unpassivated Si(100) reconstructed into asymmetric dimers with p(2×2) periodicity, band of the rock of CH3 bonded to Si (the highest in wavenumber of 3 such; 3 modes per cell) at the reacting site after the step SiMe3Cl → SiMe3* + Cl*, cell area 1.2 nm²
functional: DFT-PBEsol
remark: the product may have lower forms
ω_harm (intensity-weighted mean): 817 cm-1

m-HfO2(-111) surface without adsorbates, band of the skeletal bend at N bonded to two C and two Hf (mixed with the antisymmetric Hf-N stretch of N bonded to two C and two Hf; skeletal bend at Hf bonded to N and six O; the lower in wavenumber of 2 such; one mode per cell) at the reacting site after the step SiMe3(NMe2) → SiMe3* + NMe2*, cell area 1.3 nm²
functional: r2SCAN+rVV10
remark: such values missed their lab check in r2SCAN+rVV10; the product may have lower forms; less sure, as it couples to atoms that were held
harmonic normal-mode frequency: 382 cm-1
ω_harm (D in place of H): 347 cm-1

β-Si3N4(0001) with 6.0 NH2 and 6.0 NH per nm², band of the N-H stretch of hydrogen-bonded NH2 bonded to two Si (the lower in wavenumber of 2 such; one mode per cell) at the reacting site after the step N-H* + MoF6 → N-MoF5* + HF, 1.5 nm² cell
functional: DFT-PBEsol
remark: such values missed their lab check in r2SCAN+rVV10; the product may have lower forms
harmonic normal-mode frequency: 2593 cm-1

Si0.5Ge0.5(100)-(2×1), with one H on each dimer atom, band of the Mo-Si stretch of Si bonded to two Ge, Mo and Si (mixed with the motion of the slab's own bonds; one mode per cell) at the reacting site after the step Si-H* + MoO2Cl2 → Si-MoO2Cl* + HCl, 1.2 nm² cell
functional: rev-vdW-DF2
remark: one random arrangement of the alloy; the product may have lower forms; less sure, as it couples to atoms that were held
harmonic normal-mode frequency: 379 cm-1

4H-SiC(0001), with one H on each top Si atom, band of the torsion of CH3 bonded to Si (2 modes per cell) at the reacting site after the step Si-H* + SiMe3(NMe2) → Si-SiMe3* + HNMe2, 1.0 nm² cell
functional: rev-vdW-DF2
remark: the product may have lower forms; less sure, as it couples to atoms that were held
ω_harm (intensity-weighted mean): 292 cm-1

monoclinic ZrO2, complex of lanthanum at the zirconium position and hydrogen at an interstitial site, charge -2, C1 symmetry, local vibrational mode: the 2nd highest of 3
functional: DFT-r2SCAN
mode frequency (harmonic): 1212 cm-1
harmonic mode frequency ω (72-site supercell, Brillouin zone sampled at one point): 1229 cm-1
harmonic frequency with the defect's H replaced by D: 878 cm-1

α-cristobalite SiO2(101) surface with 4.9 single silanol groups per nm², band of the antisymmetric C-H stretch of CH3 bonded to Si (4 modes per cell) at the reacting site after the step O-H* + SiMe3Cl → O-SiMe2Cl* + CH4, cell area 1.6 nm²
functional: r2SCAN+rVV10
remark: such values missed their lab check in r2SCAN+rVV10; the product may have lower forms
ω_harm (intensity-weighted mean): 3110 cm-1
anharmonic wavenumber estimated from a Morse potential: 2984 cm-1
ω_harm (D in place of H): 2301 cm-1

ZnGaInO4 (space group P2/m), complex of a vacancy on the indium sublattice and hydrogen at an interstitial site, Ga and Zn ordered in rows, charge -2, Cs symmetry, local vibrational mode: the highest of 3, mainly a stretch of O-H
functional: DFT-r2SCAN
mode frequency (harmonic): 3590 cm-1
harmonic frequency with the defect's H replaced by D: 2613 cm-1
harmonic vibrational frequency with ¹⁸O substituted for ¹⁶O at an O site 0.98 Å from the defect H atom: 3578 cm-1

clean AlAs(110), band of the antisymmetric C-H stretch of CH3 bonded to C (6 modes per cell) at the reacting site after the step AsH2C(CH3)3(g) → AsHC(CH3)3* + H* (at two bonded surface atoms (bare Al and bare As)), cell area 1.4 nm²
functional: DFT-PBEsol
remark: the product may have lower forms
ω_harm (intensity-weighted mean): 2991 cm-1

α-Al2O3 (space group R-3c), C on Al's site next to Zr on Al's site, charge +2, C3 symmetry, local vibrational mode: the 2nd highest of 2, mostly of atoms other than the defect's C
functional: HSE06 at r2SCAN's lattice
remark: its lab check passed, but had no case like this
mode frequency (harmonic): 1079 cm-1

wurtzite GaN (space group P63mc), interstitial N, charge 0, Cs symmetry, local vibrational mode: the 2nd highest of 4, mostly of atoms other than the defect's N
functional: DFT-r2SCAN
mode frequency (harmonic): 794 cm-1
vibrational frequency in the harmonic approximation with an N at 1.35 Å from the defect's N labeled as ¹⁵N rather than ¹⁴N: 771 cm-1

bare Al(111), band of the antisymmetric Hf-Cl stretch of Cl bonded to Hf (2 modes per cell) at the reacting site after the step HfCl4 → HfCl3* + Cl*, 1.1 nm² cell
functional: DFT-PBEsol
remark: such values missed their lab check in r2SCAN+rVV10; the product may have lower forms
ω_harm (intensity-weighted mean): 357 cm-1